DFT results

Within GFN1-xTB (tight binding), SnPbGe₄Si₁₀ (Amm2) (-0.75% biaxial strain parallel to (010)) is found to have an energy difference ΔE with respect to the unstrained lattice of 1.063 meV per atom and a ⟨σ∥⟩ (tension positive) of -0.969 GPa.
Within DFT (LDA), a 2D sheet of ordered MoSSe₀.₅Te₀.₅ (+1.6% equibiaxial in-plane strain) is found to have an energy difference ΔE with respect to the unstrained lattice of 6.386 meV per atom and an average in-plane stress σ2D (+ tensile, − compressive) of 2.260 N/m.
LuScCu₂O₂Se₂ (P4mm) (uniaxial [110] strain of -1.5%) was studied in SevenNet-0+D3(BJ) (machine-learned potential), where its energy difference ΔE with respect to the unstrained lattice equals 1.407 meV per atom and its uniaxial stress (+ tensile, − compressive) equals -2.047 GPa.
Within rev-vdW-DF2, As₂S₂Se (R3̄m) (+0.75% biaxial strain parallel to (0001)) is found to have an energy difference ΔE with respect to the unstrained lattice of 0.916 meV per atom and a ⟨σ∥⟩ (tension positive) of 0.940 GPa.
CrCo₂PdN (P4/mmm) (uniaxial [001] strain of +2.4%, laterally clamped) was studied in PET-OMat-S (machine-learned potential), where its energy difference ΔE with respect to the unstrained lattice equals 4.832 meV per atom and its uniaxial stress (+ tensile, − compressive) equals 5.446 GPa.
Within SevenNet-l3i5 (machine-learned potential), D022 TaPd3 (I4/mmm) (+1.6% uniaxial strain along [100]) is found to have an energy difference ΔE with respect to the unstrained lattice of 1.314 meV per atom and a uniaxial stress (+ tensile, − compressive) of 1.714 GPa.
Within DFT-PBEsol, Sc₅Pt₄Li (P4/mmm) (-2.4% biaxial strain parallel to (001)) (remark: doubtful) is found to have an energy difference ΔE with respect to the unstrained lattice of 11.63 meV per atom.
Within PET-OMat-S (machine-learned potential), La₇YO₁₂ (Pm) (+1.6% biaxial strain parallel to (001), zero out-of-plane strain) is found to have an energy difference ΔE with respect to the unstrained lattice of 5.141 meV per atom and a ⟨σ∥⟩ (tension positive) of 3.089 GPa.
ordered Hg₀.₇₅Mg₀.₂₅S (Amm2) (shear strain of +2.4% between the [001] and [010] directions) was studied in BEEF-vdW, where its energy difference ΔE with respect to the unstrained lattice equals 1.062 meV per atom and its shear component of the stress tensor equals 0.532 GPa.
Within SevenNet-l3i5 (machine-learned potential), hcp nickel (P6₃/mmc) (shear strain of +2.25% between the [0001] and [11̄00] directions) is found to have an energy difference ΔE with respect to the unstrained lattice of 1.131 meV per atom and a shear component of the stress tensor of 1.483 GPa.
Within PET-OMAD-S (machine-learned potential), cherepanovite (rhodium monoarsenide) (uniaxial [001] strain of +0.8%) is found to have an energy difference ΔE with respect to the unstrained lattice of 0.420 meV per atom and a uniaxial stress (+ tensile, − compressive) of 1.118 GPa.
InGa₆N₇ (R3m) (uniaxial [11̄00] strain of -1.5%) was studied in GFN1-xTB (tight binding), where its energy difference ΔE with respect to the unstrained lattice equals 1.242 meV per atom and its uniaxial stress (+ tensile, − compressive) equals -1.988 GPa.
TaAu₅ (P4/mmm) (uniaxial [100] strain of -0.75%) was studied in EAM (force field), where its energy difference ΔE with respect to the unstrained lattice equals 0.360 meV per atom and its uniaxial stress (+ tensile, − compressive) equals -0.907 GPa.
Within PET-MAD-S 1.6+D3(BJ) (machine-learned potential), POF (P2₁) (uniaxial [001] strain of +3.6%) is found to have an energy difference ΔE with respect to the unstrained lattice of 0.831 meV per atom and a uniaxial stress (+ tensile, − compressive) of 0.465 GPa.
TaPt6Pb (Amm2) (+0.5% biaxial strain in the (100) plane) was studied in PET-MAD-S 1.6 (machine-learned potential), where its energy difference ΔE with respect to the unstrained lattice equals 0.580 meV per atom and its ⟨σ∥⟩ (tension positive) equals 1.126 GPa.
Within DFT-PBEsol, ordered Cd₀.₅Zn₀.₅GeAs₂ (I4̄) (uniaxial [001] strain of +0.8%) is found to have an energy difference ΔE with respect to the unstrained lattice of 0.265 meV per atom and a uniaxial stress (+ tensile, − compressive) of 0.449 GPa.
Within DFT (LDA), Cd2SeTe (P3m1) (+1.5% shear strain between [0001] and [11-20]) is found to have an energy difference ΔE with respect to the unstrained lattice of 0.266 meV per atom and a shear component of the stress tensor of 0.186 GPa.
Within PET-OMAD-S (machine-learned potential), ordered Sn₀.₅Ge₀.₅Se₀.₂₅Te₀.₇₅ (Cm) (shear strain of +1.5% between the [010] and [001] directions) is found to have an energy difference ΔE with respect to the unstrained lattice of 0.526 meV per atom and a shear component of the stress tensor of 0.411 GPa.
Within MACE-MPA-0 (machine-learned potential), CdHg3Zn4Se8 (P3m1) (-1.6% biaxial strain in the (10-10) plane) is found to have an energy difference ΔE with respect to the unstrained lattice of 3.215 meV per atom and a ⟨σ∥⟩ (tension positive) of -1.193 GPa.
Within PET-OMAD-S+D3(BJ) (machine-learned potential), Ga2STe2 (Imm2) (+0.75% biaxial strain in the (100) plane) is found to have an energy difference ΔE with respect to the unstrained lattice of 0.798 meV per atom and a ⟨σ∥⟩ (tension positive) of 0.651 GPa.
PbSn₂Se₃ (Immm) (+2.25% biaxial strain parallel to (001), zero out-of-plane strain) was studied in PET-OMat-S (machine-learned potential), where its energy difference ΔE with respect to the unstrained lattice equals 9.068 meV per atom and its ⟨σ∥⟩ (tension positive) equals 2.133 GPa.
Within PET-MAD-S 1.6 (machine-learned potential), Mg₆Si₂NF (Fm3̄m) (-1.6% biaxial strain parallel to (111)) is found to have an energy difference ΔE with respect to the unstrained lattice of 4.060 meV per atom and a ⟨σ∥⟩ (tension positive) of -2.748 GPa.
Within r2SCAN+D3(BJ), LiAg2PCl6 (R3) (-1% biaxial strain in the (0001) plane) is found to have an energy difference ΔE with respect to the unstrained lattice of 0.413 meV per atom and a ⟨σ∥⟩ (tension positive) of -0.170 GPa.
Within GFN1-xTB (tight binding), B₄P₃As (I4̄2m) (uniaxial [001] strain of -3%) is found to have an energy difference ΔE with respect to the unstrained lattice of 8.756 meV per atom and a uniaxial stress (+ tensile, − compressive) of -7.547 GPa.
Within DFT-PBEsol, VPd₄Au₃ (Fmmm) (-3% biaxial strain parallel to (001)) (remark: doubtful) is found to have an energy difference ΔE with respect to the unstrained lattice of 18.03 meV per atom.
SrAuAs (P6̄m2) (+1.6% biaxial strain parallel to (0001)) was studied in PET-OMat-S (machine-learned potential), where its energy difference ΔE with respect to the unstrained lattice equals 6.354 meV per atom and its ⟨σ∥⟩ (tension positive) equals 2.420 GPa.
Cu₂SnTe₃ (Cmc2₁) (-2% biaxial strain parallel to (001)) was studied in MACE-MPA-0 (machine-learned potential), where its energy difference ΔE with respect to the unstrained lattice equals 5.789 meV per atom and its ⟨σ∥⟩ (tension positive) equals -1.607 GPa.
Within SevenNet-l3i5 (machine-learned potential), Zr3Co3Zn2Hg (Amm2) (-3% biaxial strain in the (001) plane) is found to have an energy difference ΔE with respect to the unstrained lattice of 10.12 meV per atom and a ⟨σ∥⟩ (tension positive) of -3.621 GPa.
Within PET-OMat-S (machine-learned potential), YSc₂Al₂N₅ (C2/m) (-1% biaxial strain parallel to (001)) is found to have an energy difference ΔE with respect to the unstrained lattice of 3.140 meV per atom and a ⟨σ∥⟩ (tension positive) of -4.629 GPa.
Rh4CuAl5 (P4/mmm) (+2.4% biaxial strain in the (001) plane) was studied in PET-OMat-S (machine-learned potential), where its energy difference ΔE with respect to the unstrained lattice equals 9.118 meV per atom and its ⟨σ∥⟩ (tension positive) equals 4.199 GPa.
Within DFT-PBEsol, SrCoPdO6 (P-31m) (+2% uniaxial strain along [0001], other dimensions held) (remark: doubtful) is found to have an energy difference ΔE with respect to the unstrained lattice of 1.472 meV per atom.
Within HISS+SOC, Ti3Te4 (R-3) (-2% biaxial strain in the (0001) plane) is found to have an energy difference ΔE with respect to the unstrained lattice of 3.196 meV per atom and a ⟨σ∥⟩ (tension positive) of -0.900 GPa.